{"formula": "Ru2O5", "sg": "C2/c", "xc": "DFT-HSE06", "computed minimum direct band gap [eV]": 1.18}
{"formula": "Co2RuIr9", "sg": "P4/mmm", "xc": "DFT-r2SCAN", "maximum spin moment within an atomic sphere [μ_B]": 2.05}
{"formula": "Ta6CN", "sg": "P-31c", "xc": "DFT-r2SCAN", "EFG V_zz (N) [×10²¹ V/m²]": 0.08, "η of the EFG at N": 0.00, "magnitude of the N quadrupole coupling constant [MHz]": 0.040, "highest nuclear quadrupole resonance frequency of nitrogen [MHz]": 0.030}
{"formula": "C14H10CoN6O4", "sg": "Cc", "xc": "r2SCAN+rVV10", "electron effective mass m_n* (density of states) [m_e]": 20, "effective density of states for electrons at room temperature [cm^-3]": 2.2e+21, "CB1–CB2 separation within the CBM spin channel [eV]": 0.59, "m_h* (DOS) [m_e]": 26, "effective density of states in the valence band at room temperature [cm^-3]": 3.2e+21, "energy separation to the next valence band of the same spin [eV]": 0.01}